I4 Pb1 Sr4 [C2/m, no. 12], at 300 K; r²SCAN+rVV10; frequency at which the normalised accumulated lattice thermal conductivity reaches 50%: 22 cm^-1; frequency at which the normalised accumulated lattice thermal conductivity reaches 90%: 55 cm^-1
Ca1 K2 Mg1 Sb2 [P-4m2, no. 115], at 600 K; r²SCAN+rVV10; frequency at which the normalised accumulated lattice thermal conductivity reaches 50%: 40 cm^-1; frequency at which the normalised accumulated lattice thermal conductivity reaches 90%: 103 cm^-1
β-lithium beryllium silicate, at 300 K; r2SCAN; frequency at which the normalised accumulated lattice thermal conductivity reaches 50%: 114 cm^-1; frequency at which the normalised accumulated lattice thermal conductivity reaches 90%: 238 cm^-1
alpha-platinic oxide [P-3m1, no. 164], at 600 K; r²SCAN+rVV10; frequency at which the normalised accumulated lattice thermal conductivity reaches 50%: 143 cm^-1; frequency at which the normalised accumulated lattice thermal conductivity reaches 90%: 217 cm^-1